formula & symmetry & case & theory & remark & result \\
\hline
amorphous In-Ga-O with In:Ga = 1:2 & - & O atom (bonded to 3 Ga; 3.95 Å from the defect) at interstitial H (charge +1; as a hydroxyl; nearest metals Ga at 2.4 Å, In at 2.6 Å, In at 2.7 Å, In at 3.0 Å and Ga at 3.1 Å) & LAK on r2SCAN geometries & such values missed their lab check; a learned potential made the glass & oxygen-17 quadrupolar coupling C_Q 4.67 MHz \\
rearranged amorphous Si$_{3}$N$_{4}$ with NH$_{2}$ and NH, then modified by adding 0.9 HF per nm² & - & recoil ejection of SiF from the surface, kick along the outward normal to the group SiF as a whole, which has 3 Si-N bonds to the surface and whose Si lies 2.60 Å below the highest atom, 1.16 nm² cell at 0 K, one trajectory after a recoil of 17.08 eV, the departing fragment being the kicked atoms with any ligands that hung on them, less any that have broken away & r2SCAN molecular dynamics & a learned potential made the glass & peak retarding force on the leaving fragment 8.58 eV/Å; rise of the departing fragment at the greatest force 0.85 Å \\
hydroxylated α-Al2O3(0001), with 15.3 bridging OH per nm² & - & Co atom (in a molecule with no bond to the surface; bonded to 7 C) of intact adsorbed CoCp(CO)2, coverage 0.73 per nm² & r2SCAN ΔSCF on r2SCAN+rVV10 geometries & not checked against measurements; less sure for a transition metal in a compound & Co 2p3/2 binding energy shift with respect to Co bonded to 7 C in gas-phase CoCp(CO)2 -0.70 eV; initial-state part of the Co 2p3/2 shift (relative to Co bonded to 7 C in gaseous CoCp(CO)2) 0.11 eV; final-state (screening) part of the Co 2p3/2 shift (relative to Co bonded to 7 C in gaseous CoCp(CO)2) -0.81 eV \\
4H-SiC (P63mc) with S on 1.56% of the Si sites (7.6×10²⁰ cm⁻³) & - & periodic array of neutral dopants, site beside 4 C (hexagonal), at the undoped r2SCAN lattice, site symmetry m, no spin-orbit coupling & LAK on r2SCAN geometries & not checked against measurements; another form is close in energy, and other methods may prefer it & computed average energy of the dopant-induced band in the gap above E$_{v}$ 1.25 eV; computed low-energy edge of the impurity band in the forbidden gap, measured from the VB top 1.14 eV; computed upper edge of the dopant-induced band in the gap with respect to the valence-band maximum 1.32 eV; proportion of in-gap impurity band states occupied by electrons 100 %; S-projected weight of the in-gap impurity band 23 %; fraction of the in-gap impurity band localized on the nearest neighbors of S 41 % \\
α-cristobalite SiO$_{2}$ (101) with silanol number α$_{OH}$ = 4.9 nm⁻² (single silanols) & - & O atom (in C10H24N3O3W; bonded to O and C) of the adsorbed product of the step O-W(NtBu)2(NMe2)* + O3 → O-W(NtBu)2(NMeCH2-OOOH)* (earlier: W(NtBu)2(NMe2)2 binds at O-H and loses NMe2 as HNMe2), coverage 0.61 per nm² & HSE06 ΔSCF on r2SCAN+rVV10 geometries & its lab check passed, but had no case like this; the product may have lower forms; less sure, as electrons probably drifted into a level that the hole pulls down & E$_{B}$(O 1s) (adsorbate-free surface E$_{vac}$ = 0, calibrated to one experimental line) 539.49 eV; O 1s BE shift from the substrate signal 1.54 eV \\
corundum-type gallium oxide & - & silicon interstitial defect, charge +4, no free-carrier scattering, averaged over directions & r2SCAN + T-matrix and Boltzmann transport & this method missed its lab check on dopants that give free carriers; the defect's scattering is probably a little low & phonon thermal conductivity at room temperature and a defect density of 1 × 10¹⁷ cm⁻³ 16.3 W m⁻¹ K⁻¹; phononic thermal conductivity at room temperature with 1 × 10¹⁸ defects per cubic centimeter 16.3 W m⁻¹ K⁻¹; κ$_{ph}$ (T = 300 K, n$_{def}$ = 1 × 10¹⁹ cm⁻³) 15.5 W m⁻¹ K⁻¹; κ$_{ph}$ (T = 300 K, N$_{def}$ = 1 × 10²⁰ cm⁻³) 11.8 W m⁻¹ K⁻¹; κ$_{L}$ at room temperature with 1 × 10²¹ defects/cm³ 5.95 W m⁻¹ K⁻¹ \\
pristine (110) face of RuAl & - & ordered monolayer of the thiol C11H24S (R-SH → RS* + ½ H2, R = undecyl), 3.99 molecules per nm², 1 per cell & optB88-vdW on rev-vdW-DF2 geometries & this kind of calculation missed its lab check; r2SCAN+rVV10's magnetism here may be an artefact; such changes were mostly too negative; noisy by about 0.05 eV & work function shift relative to the uncoated surface -1.15 eV \\
MgO & Fm-3m & Au on Mg's site, charge +1, spin 1, about Oh symmetry, nucleus: Mg with 6 O at 2.07 to 2.14 Å, 3.02 Å from the atom with the most spin, mean of 12 alike & PBEsol on HSE06 geometries & the isotropic part lacks core polarization & ²⁵Mg isotropic hyperfine coupling constant 0.48 MHz; anisotropic ²⁵Mg hyperfine coupling constant b (A∥ = a + 2b) -0.09 MHz \\
rutile (titanium dioxide) & - & substitutional technetium on the titanium site, net spin 2 μB at charge +1 and 3 μB at charge 0 & HISS + one-dimensional multiphonon theory with HSE06 coupling & the carrier changes its orbital on the way; depends on the cell's size; the host also self-traps holes; from an extrapolated curve; depends on where the coupling is taken; such values missed their lab check badly, and real capture can be far faster & hole capture cross-section σ$_{p}$ at room temperature via direct multiphonon emission, defect charge q = 0 before capture 1.2e-19 cm² \\
As dangling-bond defect (two As–Ga back bonds, one As–Al) in the interfacial region of Al$_{2}$O$_{3}$ on As-terminated GaAs(001) & - & 1.0 Å into the GaAs from interface 2, the lower As-terminated (001) face of GaAs against Al2O3, total charge 0, reaction: As• + NH3 → As-NH2 + H & r2SCAN+rVV10 + transition-state theory with a kT/h prefactor & one path at one site in one model; the released atom ends up bonded, not free; not checked against measurements & decadic logarithm of the forward rate constant in 1/s, corrected for zero-point energy, at 125 °C -2.5; decadic logarithm of the forward rate constant in 1/s, corrected for zero-point energy, at 400 °C 4.0; common logarithm of the zero-point-corrected back-reaction rate in s⁻¹ at 125 °C -5.0; common logarithm of the zero-point-corrected back-reaction rate in s⁻¹ at 400 °C 2.6 \\
the aqueous cleavage of the Si-O bond of SiF-O at a corner of the prism Si6O9, on the edge between its two triangles, whose other corners bear H (a cluster model of SiO2) by F⁻ & - & 3 further explicit waters, etchant at 1 mol/L, associative path & B3LYP-D4/C-PCM & this method missed its lab check & ΔG at 25 °C from the lower to the upper of the two points defining the ωB97M-V barrier 52.8 kJ/mol \\
ferroelectric orthorhombic (Pca2_1) Hf$_{0.5}$Zr$_{0.5}$O$_{2}$ with 3.12% uncompensated oxygen vacancies (per O site) & - & (111) film at +2% biaxial strain, one quasi-random Hf16Zr16O62 cell & DFT (r2SCAN) & not checked against measurements & computed energy gap (counting any defect levels) 1.63 eV \\